Crystal; Symmetry; System; Functional; Result
Sb2AsTe; R-3m; -; r2SCAN+rVV10; computed band-gap energy 0.00 eV
Tl2CdGeTe4; I-42m; -; HSE06+D3; total magnetic moment per atom 0.00 μ_B/atom
TaGe (110) surface; P2_13; -; RPBE; hydrogen adsorption energy calculated with the RPBE functional -0.73 eV
PrAgCd; Pnma; NSP calculation; DFT-r2SCAN; E_form -0.34 eV/atom
CuMgInTe3; I-42d; -; DFT-r2SCAN; E_form -0.58 eV/atom
Zr2CoCuSn2; I-42d; -; DFT-r2SCAN; E_form -0.53 eV/atom
Ni2CuIn (311) surface; Fm-3m; NSP calculation; DFT-r2SCAN; electron work function 4.42 eV
PbY4Ti3O14; R-3m; -; DFT-HSE06; "bulk modulus calculated with the HSE06 hybrid functional 191 GPa; shear modulus (HSE06) 101 GPa; HSE06 Young's modulus 258 GPa"